Computed values

amorphous indium gallium zinc oxide with an atomic ratio of In:Ga:Zn = 2:1:3, O atom (bonded to 1 In and 3 Zn at 1.95 to 2.27 Å), quenched sample no. 1, free of defects / r2SCAN with semicore states (remark: such values missed their lab check; a learned potential made the glass) / ¹⁷O QCC (C_Q): 5.02 MHz
amorphous InGaZnO₄ cooled from the melt at 3 K/ps, O atom (bonded to 1 In, 1 Ga and 1 Zn at 1.83 to 2.10 Å) (the lower in coupling of 2 such), quenched sample no. 1, free of defects / r2SCAN (remark: such values missed their lab check; a learned potential made the glass) / ¹⁷O QCC (C_Q): 4.70 MHz / quadrupolar asymmetry parameter η_Q: 0.80
amorphous In-Ga-Zn oxide (In:Ga:Zn = 10:1:1), O atom (bonded to 3 In and 1 Zn at 1.96 to 2.28 Å), defect-free, quenched sample 3 / r2SCAN (remark: such values missed their lab check; a learned potential made the glass) / ¹⁷O QCC (C_Q): 3.70 MHz / quadrupolar asymmetry parameter η_Q: 0.38
amorphous In-Ga-Zn oxide (In:Ga:Zn = 4:2:3), O atom (of a hydroxyl; neighbours Ga at 1.96 Å (which has 3 O), Zn at 1.99 Å (4 O), In at 2.30 Å (5 O); H at 1.035 Å; 1.04 Å from the defect) at an O vacancy holding two H (charge +2; as one H on metal and a hydroxyl; the missing O was bonded to 2 In and 2 Ga; nearest metals Ga at 1.8 Å, Ga at 2.2 Å, In at 2.4 Å, In at 2.5 Å and Zn at 3.5 Å) / HSE06 on r2SCAN geometries (remark: such values missed their lab check; a learned potential made the glass) / ¹⁷O QCC (C_Q): -2.51 MHz / quadrupolar asymmetry parameter η_Q: 0.27
amorphous In-Zn oxide (In:Zn = 1:2), O atom (bonded to 3 In and 2 Zn; 3.59 Å from the defect) at interstitial H (charge -1; as H on metal; nearest metals Zn at 1.6 Å, In at 2.3 Å, In at 2.5 Å, Zn at 2.8 Å and In at 3.1 Å) / r2SCAN (remark: such values missed their lab check; a learned potential made the glass; the structure isn't a minimum in HSE06; usually not the lowest form at this charge; includes a lasting rearrangement of the glass) / ¹⁷O QCC (C_Q): -1.72 MHz / quadrupolar asymmetry parameter η_Q: 0.56
amorphous In-Ga oxide (In:Ga = 2:1), O atom (bonded to 1 In and 2 Ga; 2.44 Å from the defect) at an O vacancy holding one H (charge +1; as H on metal; the missing O was bonded to 3 In and 1 Ga; nearest metals In at 2.1 Å, Ga at 2.1 Å, In at 2.4 Å, In at 2.6 Å and In at 3.3 Å) / HSE06 on r2SCAN geometries (remark: such values missed their lab check; a learned potential made the glass) / ¹⁷O QCC (C_Q): 5.30 MHz
amorphous indium gallium zinc oxide with an atomic ratio of In:Ga:Zn = 1:3:2, O atom (bonded to 1 In, 1 Ga and 1 Zn at 1.82 to 2.07 Å), quenched sample no. 7, free of defects / r2SCAN (remark: such values missed their lab check; a learned potential made the glass; the sign means little, as η is near 1) / ¹⁷O QCC (C_Q): 3.90 MHz / quadrupolar asymmetry parameter η_Q: 0.90
amorphous indium gallium zinc oxide with an atomic ratio of In:Ga:Zn = 1:1:4, O atom (bonded to 1 In and 3 Zn; 3.46 Å from the defect) at an O vacancy (charge 0; the missing O was bonded to 1 Ga and 2 Zn; nearest metals Zn at 1.5 Å, Ga at 1.6 Å, Zn at 1.8 Å, Zn at 3.4 Å and In at 3.6 Å) / r2SCAN (remark: such values missed their lab check; a learned potential made the glass) / ¹⁷O QCC (C_Q): 2.37 MHz / quadrupolar asymmetry parameter η_Q: 0.48
a-In-Zn-O (cation ratio In:Zn = 1:3), O atom (bonded to 1 In and 3 Zn; 1.82 Å from the defect) at an O vacancy (charge +2; the missing O was bonded to 2 In and 2 Zn; nearest metals In at 1.6 Å, Zn at 2.8 Å, In at 2.8 Å, Zn at 3.2 Å and Zn at 3.2 Å) / LAK on r2SCAN geometries (remark: such values missed their lab check; a learned potential made the glass; includes a lasting rearrangement of the glass; the sign means little, as η is near 1) / ¹⁷O QCC (C_Q): 3.91 MHz
amorphous indium gallium zinc oxide with an atomic ratio of In:Ga:Zn = 4:1:1, O atom (bonded to 1 In, 2 Ga and 1 Zn at 1.90 to 2.17 Å), quenched sample no. 4, free of defects / HSE06 on r2SCAN geometries (remark: such values missed their lab check; a learned potential made the glass) / ¹⁷O QCC (C_Q): 3.29 MHz
a-Ga-Zn-O (cation ratio Ga:Zn = 1:1), O atom (bonded to 2 Ga and 2 Zn at 1.87 to 2.10 Å), quenched sample no. 2, free of defects / r2SCAN with semicore states (remark: such values missed their lab check; a learned potential made the glass) / ¹⁷O QCC (C_Q): 3.03 MHz
amorphous indium gallium zinc oxide with an atomic ratio of In:Ga:Zn = 5:1:3, O atom (bonded to 2 In and 2 Zn at 1.91 to 2.25 Å), quenched sample no. 4, free of defects / HSE06 on r2SCAN geometries (remark: such values missed their lab check; a learned potential made the glass) / ¹⁷O QCC (C_Q): -2.54 MHz